DFT results

PBEsol on r2SCAN geometries run on ruthenium monosilicide (space group Pm3̄m), Re diffusion by exchange with a vacancy, on Ru's site, paired with a vacancy of Ru (remark: not checked against measurements) finished: impurity–vacancy binding energy (positive if attractive) = -0.12 eV
optB86b-vdW on r2SCAN geometries run on diniobium nitride (space group P3̄1m), Cr diffusion by exchange with a vacancy, on Nb's site, paired with a vacancy of Nb (remark: not checked against measurements) finished: impurity–vacancy binding energy (positive if attractive) = 0.29 eV
RPBE on r2SCAN geometries run on Ni2Si (space group Pnma), Ge migration by the vacancy mechanism, on Ni's site, paired with a vacancy of Ni, axes b < a < c (remark: not checked against measurements) finished: impurity–vacancy binding energy (positive if attractive) = 0.31 eV
optB86b-vdW on r2SCAN geometries run on AlSc (space group Pm3̄m), Pd diffusion by exchange with a vacancy, on Sc's site, paired with a vacancy of Sc (remark: not checked against measurements; may not be converged with the cell's size) finished: impurity–vacancy binding energy (positive if attractive) = 0.07 eV
PBEsol on r2SCAN geometries run on TaTiN₂ (space group I4₁/amd), diffusion of the Pd_N-V_N complex, an ordered alloy (remark: not checked against measurements) finished: impurity–vacancy binding energy (positive if attractive) = 0.64 eV
RPBE on r2SCAN geometries run on rhodium aluminide (space group Pm3̄m), Cd diffusion by exchange with a vacancy, on Rh's site, paired with a vacancy of Rh (remark: not checked against measurements; may not be converged with the cell's size) finished: impurity–vacancy binding energy (positive if attractive) = 0.22 eV
RPBE on r2SCAN geometries run on tantalum nitride (space group P6̄m2), Rh diffusion by exchange with a vacancy, on Ta's site, paired with a vacancy of Ta (remark: not checked against measurements) finished: impurity–vacancy binding energy (positive if attractive) = 0.89 eV
PBEsol on r2SCAN geometries run on molybdenum monocarbide (space group P6̄m2), Si diffusion by exchange with a vacancy, on C's site, paired with a vacancy of C (remark: not checked against measurements) finished: impurity–vacancy binding energy (positive if attractive) = 0.18 eV
PBEsol on r2SCAN geometries run on Al₃Ru₂ (space group I4/mmm), Y diffusion by exchange with a vacancy, on Ru's site, paired with a vacancy of Ru (remark: not checked against measurements) finished: impurity–vacancy binding energy (positive if attractive) = 0.99 eV
PBEsol on r2SCAN geometries run on Mo3Al (space group Pm-3n), Zn migration by the vacancy mechanism, on Mo's site, paired with a vacancy of Mo (remark: not checked against measurements) finished: impurity–vacancy binding energy (positive if attractive) = 0.89 eV
optB86b-vdW on r2SCAN geometries run on zirconium carbide (space group Fm3̄m), Rh diffusion by exchange with a vacancy, on C's site, paired with a vacancy of C (remark: not checked against measurements) finished: impurity–vacancy binding energy (positive if attractive) = 0.31 eV